| formula | symmetry | case | theory | remark | result |
|---|---|---|---|---|---|
| gas-phase dissociative ionization e⁻ + SbH2(SMe) → SbH(SMe)⁺ + H + 2 e⁻ | - | - | ωB97M-V//ωB97X-D3(BJ) | not checked against measurements | thermochemical threshold energy at 0 K 10.10 eV |
| carbon (C) | Fd-3m, cubic | interstitial arsenic (As_i), charge +1, 2 unpaired electrons, no free-carrier scattering, 1e20 defects/cm³ | r2SCAN + T-matrix and Boltzmann transport | this method missed its lab check on dopants that give free carriers; leaves out scattering by the defect's spin or reorientation | lattice thermal conductivity at 300 K (with only the defect's force-constant change, as if it had no mass) 495 W/(m K) |
| gas-phase reaction cyclo[C(CH(CH3)2)CH2CH2C(CH3)CHCH] → cyclo[C(CH(CH3)2)CHCH2C(CH3)CHCH] + H | - | - | r2SCAN-D4//PBE0-D3(BJ) | not checked against measurements | reaction enthalpy at 298 K 289.2 kJ/mol |
| gaseous POF2⁻ | - | singlet, anion of: difluorooxophosphorus | ωB97X-D3(BJ) | - | harmonic wavenumber (mode 1 of 6 in ascending order) 326 cm-1; harmonic wavenumber (mode 2 of 6 in ascending order) 347 cm-1; harmonic wavenumber (mode 3 of 6 in ascending order) 475 cm-1; harmonic wavenumber (mode 4 of 6 in ascending order) 625 cm-1; harmonic wavenumber (mode 5 of 6 in ascending order) 694 cm-1; harmonic wavenumber (mode 6 of 6 in ascending order) 1204 cm-1 |
| (111) surface of aluminum carrying 3.6 I per nm² on the terrace | - | etch step *AlI + *I → AlI2(g) (the Al is an adatom, and takes I from the terrace), 1.10 nm² cell | rev-vdW-DF2//r2SCAN+rVV10 | not checked against measurements; another form of the site takes a further ligand with no barrier; other bonds change too; the saddle may be that of another motion | reverse barrier (from the adsorbed products) 0.29 eV |
| Si–Si bond rupture on H₂O attack in aqueous medium (silicon represented by the cluster SiH2(OH)–SiH2OH) | - | 3 further explicit waters, in pure water, an alternative to the lowest path found, associative path | ωB97M-V/C-PCM//B3LYP-D4 | this method missed its lab check | Gibbs energy barrier at 25 °C (largest rise from the reactants or any minimum reached first) 114.5 kJ/mol |
| amorphous HfO2 with 6.7 OH per nm² | - | reaction [CH3S]* + HfCp(NMe2)3 → NMe2* + [CH3S]Hf(C5H5)(NMe2)2 (HfCp(NMe2)3 = (cyclopentadienyl)tris(dimethylamido)hafnium) at a full inhibitor layer of methanethiol (bound by MeSH + OH* → CH3S* + H2O; 3.3 per nm²), less one molecule per cell,, 1.19 nm² cell | ωB97M-V//r2SCAN+rVV10 | not checked against measurements; one patch of a glass that a learned potential made | transition-state energy (relative to the separated reactants) -0.25 eV; activation barrier (from the adsorbed state) 1.15 eV; reaction energy (from the separated reactants to the adsorbed products) -1.01 eV; reaction energy (from the separated reactants to the separated products) 0.19 eV |
| H2O adsorbate on OH/NH-terminated β-Si3N4(0001) (6.0 OH nm⁻², 6.0 NH nm⁻²) | - | coverage 0.67 per nm², intact | r2SCAN+rVV10 | the surface is metastable, as it has a lower form | net Bader charge on the adsorbate 0.02 e; vacuum level shift on adsorption -0.59 eV |
| polar orthorhombic (Pca21) HfO2 with Mg on 3.12% of the cation sites and compensating vacancies on 1.56% of the O sites | - | (001) film at +2% biaxial strain, one quasi-random Hf31MgO63 cell | r2SCAN+rVV10 | - | volume per cation site 34.06 Å³; mean polar displacement of the anions from their fluorite sites 0.252 Å; mean in-plane stress (positive if tensile) 8.4 GPa |
| the aqueous cleavage of the Si-Si bond of SiH2(OH)-Si(OH)3 (a cluster model of silicon) by HF | - | 3 further explicit waters, etchant at 1 mol/L, associative path | ωB97M-V/SMD//B3LYP-D4 | this method missed its lab check | gas-phase electronic part of the Gibbs energy barrier at 25 °C 22.4 kJ/mol; continuum solvation part of the Gibbs energy barrier at 25 °C 64.3 kJ/mol; zero-point part of the Gibbs energy barrier at 25 °C -4.0 kJ/mol; thermal enthalpy part of the Gibbs energy barrier at 25 °C -5.6 kJ/mol; entropic (-TΔS) part of the Gibbs energy barrier at 25 °C 8.9 kJ/mol |
| CH3F_ad → CH3_ad + F_ad on δ-Ni2Si (100) (Ni-terminated, axes b < a < c) | - | - | r2SCAN+rVV10//rev-vdW-DF2 | not checked against measurements | reaction energy (each species adsorbed separately) -1.41 eV |
| gaseous aniline | - | - | r2SCAN-D4//ωB97X-D3(BJ) | this method's mean absolute error is over its lab check's limit | vertical ionization energy 7.77 eV |
| the (10-14)[1-210] symmetric tilt grain boundary in hcp Os | - | - | RPBE | not checked against measurements | work of separation 4.58 J/m² |
| dissociative electron attachment to gas-phase ZnF2 yielding ZnF⁻ + F | - | - | PBE0-D3(BJ)//ωB97X-D3(BJ) | not checked against measurements | thermochemical threshold energy at 0 K 3.08 eV |
| gas-phase reaction SiF3(NHiPr) → SiF3 + NHiPr | - | - | a collision-limit estimate on r2SCAN-D4//PBE0-D3(BJ) | not checked against measurements | log10 of an upper bound on the high-pressure rate constant in s⁻¹ (200 °C) -29.3; log10 of an upper bound on the high-pressure rate constant in s⁻¹ (300 °C) -20.7; log10 of an upper bound on the high-pressure rate constant in s⁻¹ (400 °C) -14.7 |
| α-gallium(III) nitride | - | pair made of interstitial hydrogen and a substitutional oxygen impurity at the nitrogen site (H_i–O_N), charge 0, atom: N with 4 Ga at 1.92 to 1.96 Å, 2.4 Å from the defect | PBEsol ΔSCF on r2SCAN geometries | such values missed their lab check | core-level N 1s binding-energy shift (relative to the perfect crystal) -0.26 eV |
| clean Cu(111) | - | reaction Ru(EtCp)2 → Ru(EtCp)* + EtCp* (Ru(EtCp)2 = bis(ethylcyclopentadienyl)ruthenium) at a full inhibitor layer of pyridine (bound by pyridine → C5H4N* + ½ H2; 4.7 per nm²), 1.48 nm² cell, gas at 10 Pa | transition-state theory on optB88-vdW//r2SCAN+rVV10 | not checked against measurements; a surface atom is drawn up, over an unknown barrier; from a constrained structure, not a true saddle; with estimated vibrations | log10 of the rate constant of the reaction from the adsorbed state in s⁻¹ (250 °C) -23.0 |
| transition state of the gas-phase ligand exchange MoH2Cp2 + AlCl3 → MoH2CpCl + AlCpCl2 | - | singlet path, step 2 of 2 | ωB97X-D3(BJ) | - | Mo-C distance (bond that the reaction breaks) 3.83 Å; Mo-C Mayer bond order (bond that the reaction breaks) 0.05; Al-Cl distance (bond that the reaction breaks) 2.21 Å; Al-Cl Mayer bond order (bond that the reaction breaks) 0.75; Mo-Cl distance (bond that the reaction forms) 2.47 Å; Mo-Cl Mayer bond order (bond that the reaction forms) 0.56 |
| ruthenium monosilicide (RuSi) | Pm-3m, cubic | freestanding 0.76-nm-thick (111)-oriented thin film, 9 atomic layers, both faces Si-terminated, 300 K, current along [10-1] | RPBE on rescaled r2SCAN geometries | not checked against measurements | ballistic conductance per width (Fermi level shifted by -0.2 eV) 7.41 G₀/nm; ballistic conductance per width (Fermi level shifted by -0.1 eV) 7.43 G₀/nm; ballistic conductance per width (Fermi level shifted by +0.1 eV) 5.40 G₀/nm; ballistic conductance per width (Fermi level shifted by +0.2 eV) 3.69 G₀/nm |
| F_O in amorphous In-Ga-Zn-O (In:Ga:Zn = 2:1:2) | - | at an O site originally bonded to Zn at 1.93 Å, Zn at 1.93 Å, In at 2.16 Å, In at 2.22 Å | HISS | a learned potential made the glass; not checked against measurements; one site in one model; includes a lasting rearrangement of the glass | transition level below conduction band (+1/-1) -0.68 eV |
| interstitial H in amorphous In-Ga-Zn-O with an In:Ga:Zn atomic ratio of 3:1:2 | - | mean over 3 sites with 2 In around the site, Fermi level at the conduction band minimum, against ½H2 | DFT-HSE06 | a learned potential made the glass; not checked against measurements | formation energy (charge -1, counting only the hydride at -1) 0.99 eV |
| clean (111) facet of Cu2O | - | ordered monolayer of the sulfonic acid C10H5F17O3S (R-SO3H → RSO3* + H*, R = 1H,1H,2H,2H-perfluorodecyl, H* on a surface anion) | r2SCAN+rVV10 on rev-vdW-DF2 geometries | not checked against measurements; a non-stoichiometric surface may be more stable; a small difference, which magnifies errors; at one density or more, includes a rearrangement of the surface | reaction energy per added molecule (on going from 1.61 to 2.15 per nm², negative if favourable) -3.4 eV; reaction energy per added molecule (on going from 2.15 to 3.23 per nm², negative if favourable) -3.6 eV |
| reactant complex of the gas-phase protolysis Ru(EtCp)2 + HCOOH → Ru(EtCp)(HCOO) + EtCpH | - | singlet; EtCpH: 1-ethylcyclopentadiene | r2SCAN-D4//ωB97X-D3(BJ) | not checked against measurements | enthalpy at 298 K relative to the separated reactants -33.3 kJ/mol |
| diamond cubic silicon | - | pair made of interstitial silicon and an indium substitutional (Si_i–In_Si), charge 0, spin 1/2, about Cs symmetry, nucleus: Si with 4 Si at 2.36 to 2.37 Å, 4.35 Å from the atom with the most spin, mean of 2 alike | r2SCAN on HSE06 geometries | probably depends on the cell's size | net spin on the atom (in its Voronoi cell) 0.017 electrons |